Simulation summary

Task: estimate the HSE06 + Boltzmann transport with a constant relaxation time result for SrZn2Ge2 (I4/mmm) (r2SCAN structure) (remark: the same calculation in r2SCAN missed its lab check on Hall coefficients for a constant mean free path).
Answer: ordinary weak-field Hall coefficient at 295 K (negative if electron-like) (field along a) 9.27 ×10⁻¹⁰ m³/C, ordinary weak-field Hall coefficient at 295 K (negative if electron-like) (field along c) 2.77 ×10⁻¹⁰ m³/C and ordinary weak-field Hall coefficient at 295 K (negative if electron-like) (averaged over directions) 7.10 ×10⁻¹⁰ m³/C

Task: estimate the DD-RSH-CAM result for an Al atom occupying a C lattice site (Al_C) in 3C-silicon carbide (F-43m, No. 216) (remark: a charge may not be stable; an unsure finite-size correction; this method missed its lab check).
Answer: transition level above valence band (+5/+4) 0.22 eV and transition level below conduction band (+5/+4) 2.22 eV

Task: estimate the LAK ΔSCF on r2SCAN geometries result for an In atom (with a share of the trapped electrons; neighbours O at 2.10, 2.21, 2.26 and 2.60 Å; nearest metal In at 2.86 Å; 4.55 Å from the defect) at interstitial H (charge -1; as a hydroxyl; nearest metals Zn at 2.4 Å, Zn at 2.5 Å, In at 2.6 Å, In at 2.6 Å and In at 3.1 Å) in amorphous In-Ga-Zn oxide (In:Ga:Zn = 5:1:6) (remark: not checked against measurements; a learned potential made the glass; it may ionize in a larger cell; metals trap two of the electrons, and in HSE06 such forms are almost never as stable as charge +1; includes a lasting rearrangement of the glass; without the cell's charged background, about 0.2 eV higher per unit of positive charge).
Answer: core-level In 3d binding-energy shift (relative to its element's mean in the defect-free film) -0.19 eV

Q: What does ωB97M-V//ωB97X-D3(BJ) give for the gas-phase dissociation Ni(CO)2(NCMe)⁻ → Ni(CO)(NCMe)⁻ + CO (NCMe: acetonitrile) (remark: not checked against measurements; the double hybrid and the other functionals disagree)?
A: The dissociation energy at 0 K is 0.95 eV.

Task: estimate the HSE06 ΔSCF on r2SCAN+rVV10 geometries result for a C atom (bonded to 3 H and Al; 0.2 Å below the adsorbate-free surface's top heavy atom) of intact adsorbed AlMe2(OiPr) on a-HfO2 functionalized with OH at 6.7 groups/nm² (θ = 0.84 nm⁻²) (remark: its lab check passed, but had no case like this; one small patch, and a learned potential made the glass).
Answer: core-level C 1s binding energy (from the vacuum level of the adsorbate-free surface, calibrated to one measured line) 287.80 eV

Task: estimate the LAK on r2SCAN geometries result for an O atom (neighbours Ga at 1.88 Å (which has 4 O), Zn at 2.00 Å (3 O), Zn at 2.05 Å (4 O), Zn at 2.38 Å (5 O); 2.46 Å from the defect) at an O vacancy (charge +1; the missing O was bonded to 1 Ga and 3 Zn; nearest metals Zn at 1.7 Å, Zn at 1.9 Å, Zn at 2.2 Å, Zn at 2.9 Å and Ga at 2.9 Å) in amorphous In-Ga-Zn oxide (In:Ga:Zn = 1:3:6) (remark: not checked against measurements; a learned potential made the glass; this form is never the stable one in HSE06).
Answer: isotropic ¹⁷O hyperfine coupling -32.4 MHz, principal ¹⁷O hyperfine value (smallest in size) -26.4 MHz, principal ¹⁷O hyperfine value (middle in size) -26.5 MHz and principal ¹⁷O hyperfine value (largest in size) -44.4 MHz

Q: What does hybrid DFT (HSE06) give for O interstitial defect in amorphous InGaZnO4, cooling rate = 3 K/ps (at a site where it rests at charge 0 as a peroxide ion, with O bonded to Ga at 1.98 Å, In at 2.39 Å, In at 2.48 Å, and O bonded to Zn at 2.09 Å, Zn at 2.12 Å, Ga at 2.13 Å) (remark: a learned potential made the glass; not checked against measurements, and a related check on crystals missed; a single hole may be bound too weakly; one site in one model; includes a lasting rearrangement of the glass)?
A: The transition level below conduction band (-1/-2) is 1.22 eV and the transition level above valence band (-1/-2) is 1.43 eV.

Q: What does DFT (PBEsol) give for the band of the O-H stretch of hydrogen-bonded OH bonded to Si (one mode per cell) at the reacting site after the step O-H* + O-SiCl3* → (O)2SiCl2* + HCl (earlier: SiCl4 binds at O-H and loses Cl as HCl) on SiO2 (amorphous, surface OH: 4.1 nm⁻²) (in-plane cell area of 1.5 nm²) (remark: such values missed their lab check in r2SCAN+rVV10; one small patch, and a learned potential made the glass; the product may have lower forms)?
A: The harmonic wavenumber is 3480 cm-1.

Q: What does r2SCAN+rVV10 give for a C atom (in C2H4O2; bonded to 3 H and C) of reacted acetic acid (inserted into a surface Si-Si bond) on 2×1-reconstructed Si(100) slab with both atoms of every dimer singly F-terminated (θ = 0.85 nm⁻²) (remark: other products may be lower)?
A: The bond length C-H is 1.09 Å, the bond length C-C is 1.51 Å and the height above the adsorbate-free surface's top heavy atom is 1.3 Å.

Task: estimate the r2SCAN+rVV10 result for single-layer MoS2 after substitution of 2 O for each of 11.5 S atoms per nm² (surface area of 1.40 nm² per cell) (remark: a rebuilt layer, which a real surface needn't reach).
Answer: mean Bader charge before the modification (surface Mo bonded to 2 O of the added atoms) 1.33 e, mean Bader charge after the modification (surface Mo bonded to 2 O of the added atoms) 2.04 e, mean length of the intact back bonds to S before the modification (surface Mo bonded to 2 O of the added atoms) 2.403 Å and mean length of the intact back bonds to S after the modification (surface Mo bonded to 2 O of the added atoms) 2.242 Å

Task: estimate the B2GP-PLYP-D3(BJ)//ωB97X-D3(BJ) result for the gas-phase dissociative electron attachment e⁻ + Pd(PF3)2 → Pd(PF3) + PF3⁻ (remark: not checked against measurements).
Answer: thermochemical threshold energy at 0 K 1.72 eV

Q: What does a collision-limit estimate on r2SCAN-D4//PBE0-D3(BJ) give for the gas-phase reaction CrF3 → CrF2 + F (remark: not checked against measurements)?
A: The log10 of an upper bound on the high-pressure rate constant in s⁻¹ (200 °C) is -34.7, the log10 of an upper bound on the high-pressure rate constant in s⁻¹ (300 °C) is -25.7 and the log10 of an upper bound on the high-pressure rate constant in s⁻¹ (400 °C) is -19.3.

Task: estimate the optB88-vdW//rev-vdW-DF2 result for the reaction CH3N* → CH2N* + H* on Al/Sc-terminated Al3Sc(111) (remark: not checked against measurements).
Answer: reaction energy (each species adsorbed separately) 0.65 eV

Q: What does r2SCAN-D4//ωB97X-D3(BJ) give for gaseous CuCp(PMe3) (name: (cyclopentadienyl)(trimethylphosphine)copper) (remark: not checked against measurements)?
A: The vertical ionization energy is 6.84 eV and the adiabatic ionization energy is 6.67 eV.

Task: estimate the LAK + Boltzmann transport with a constant mean free path result for Ni2SnZr2 (P4/mbm, No. 127) (r2SCAN lattice parameters and atomic positions) (remark: not checked against measurements).
Answer: transverse orbital magnetoresistance Δρ/ρ (averaged over three axes, with field times mean free path at 100 T nm) 1.0 %, transverse orbital magnetoresistance Δρ/ρ (averaged over three axes, with field times mean free path at 1000 T nm) 41 %, longitudinal orbital magnetoresistance Δρ/ρ (averaged over three axes, with field times mean free path at 100 T nm) 0.71 % and longitudinal orbital magnetoresistance Δρ/ρ (averaged over three axes, with field times mean free path at 1000 T nm) 21 %

Task: estimate the rev-vdW-DF2 result for the CH2CH2CH2CHCH ring adsorbed on Al/Ir-terminated IrAl(110) (remark: this method missed its lab check).
Answer: adsorption energy (negative if bound) -1.40 eV and formation energy (against CH4(g) and H2(g)) 3.40 eV

Q: What does r2SCAN-D4/SMD//B3LYP-D4 give for HCl-induced Ge–O bond rupture in the germanium model cluster GeH2(GeH3)–OH in aqueous media (associative reaction path, 1 M etchant as a preformed complex, 3 added explicit waters) (remark: this method missed its lab check; the change with temperature is unreliable)?
A: The log10 of the Eyring rate per bond in s⁻¹ (80 °C, 1 mol/L of preassociated etchant) is 7.9.

Task: estimate the r2SCAN on r2SCAN+rVV10 geometries result for a Cl atom (bonded to Si; one of 2 alike) of intact adsorbed SiCl4 on pristine RuAl(110) (θ = 1.00 nm⁻²) (remark: at best metastable, as a reacted form is lower; a charge-transfer final state, so the main line may lie higher).
Answer: Bader charge of Cl (with the core hole, counting its charge) -0.12 e and adsorbate's gain of Bader electrons with the core hole (which overstates the charge transfer) 0.75

Q: What does r2SCAN+rVV10 give for the etch step *CuBr + *Br → CuBr2(g) (the Cu is an adatom, and takes Br from the terrace) on Cu(100) with 3.9 Br per nm² on its terrace (1.01 nm² cell) (remark: the open-shell product is less sure)?
A: The zero-point correction to the reaction energy (to the separated products) is -0.01 eV.

Task: estimate the rev-vdW-DF2 result for Si3H8 adsorbed on Ru/Si-terminated CsCl-type RuSi(110) (remark: an adsorbate has partly split).
Answer: shortest bond from adsorbate Si to surface Ru 2.41 Å, shortest bond from adsorbate H to surface Ru 1.74 Å, longest Si-H bond length within the adsorbate 1.70 Å and longest Si-Si bond length within the adsorbate 2.87 Å

Task: estimate the B2GP-PLYP-D3(BJ)//ωB97X-D3(BJ) result for the dissociation of an isolated SiFBrI molecule into SiBrI and F⁻ upon capture of a free electron (remark: not checked against measurements).
Answer: thermochemical threshold energy at 0 K 1.32 eV

Q: What does CCSD(T)//PBE0-D3(BJ) give for the gas-phase reaction MoOCl4 + NH3 → MoOCl3(NH2) + HCl (remark: not checked against measurements)?
A: The reaction enthalpy at 298 K is 8.7 kJ/mol.

Task: estimate the transition-state theory on r2SCAN+rVV10 result for 1,3-diisopropylimidazol-2-ylidene adsorbed on Mo(110) (clean surface) (A = 1.12 nm² per cell).
Answer: Arrhenius activation energy of molecular desorption (250 °C) 3.88 eV, log10 of the prefactor of molecular desorption in s⁻¹ (250 °C) 19.4, log10 of the rate constant of molecular desorption in s⁻¹ (150 °C) -26.9, log10 of the rate constant of molecular desorption in s⁻¹ (250 °C) -18.0, log10 of the rate constant of molecular desorption in s⁻¹ (350 °C) -12.0 and log10 of the rate constant of molecular desorption in s⁻¹ (450 °C) -7.7

Task: estimate the HSE06 on r2SCAN geometries result for an O atom (bonded to 4 In; 3.67 Å from the defect) at an O vacancy (charge +2; the missing O was bonded to 3 In; nearest metals In at 2.5 Å, In at 2.7 Å, In at 2.8 Å, In at 2.9 Å and In at 3.6 Å) in In2O3 in the amorphous state (remark: such values missed their lab check; a learned potential made the glass).
Answer: quadrupole coupling C_Q of ¹⁷O 1.63 MHz